Computed values

nickel platinum oxide (Ni<sub>3</sub>PtO<sub>8</sub>) (space group P-3m1)
functional: rev-vdW-DF2
remark: doubtful
CBM effective mass: 0.97 m_0

Rb<sub>2</sub>Hg<sub>4</sub>ScAlTe<sub>8</sub> (space group P222)
functional: PBEsol
CBM effective mass: 0.28 m_0

strontium aluminum titanium oxide (SrAl<sub>2</sub>TiO<sub>6</sub>) (space group C2/c)
functional: TM
remark: doubtful
CBM effective mass: 0.66 m_0

Cd<sub>2</sub>HgSSe<sub>2</sub> (space group I-4m2)
functional: TASK
CBM effective mass: 0.12 m_0

Sb<sub>3</sub>AsSe<sub>8</sub> (space group Cm)
functional: r2SCAN+D3(BJ)
CBM effective mass: 0.32 m_0

AlSiS3 (space group P-31m)
functional: PBEsol
CBM effective mass: 0.43 m_0

PbGeSn<sub>4</sub>S<sub>4</sub>TeSe (space group Cm)
functional: r2SCAN
CBM effective mass: 0.51 m_0

MgCd3Te4 (space group P-43m)
functional: HLE17
CBM effective mass: 0.15 m_0

SrAu<sub>2</sub>SiSe<sub>4</sub> (space group I222)
functional: PBEsol+D3
CBM effective mass: 0.24 m_0

LiTlHgTe2 (space group C2/m)
functional: r2SCAN+SOC
CBM effective mass: 0.20 m_0

LaAlWO6 (space group P312)
functional: HISS+SOC
CBM effective mass: 1.24 m_0

HfPt2S6 (space group R-3), sheet, 1 layer
functional: vdW-DF3-opt1
CBM effective mass: 0.90 m_0